{"compound": "rhombohedral KBO2", "space_group": "R-3m", "method": "HSE06", "electronic part of the relative permittivity (ε_el)": 1.91, "lowest optical phonon frequency at Γ [cm⁻¹]": 121, "highest phonon frequency at Γ with the non-analytical term correction [cm⁻¹]": 2098}
{"compound": "orthorhombic Ra2SrI6", "space_group": "Immm", "method": "r2SCAN", "electronic part of the relative permittivity (ε_el)": 3.53}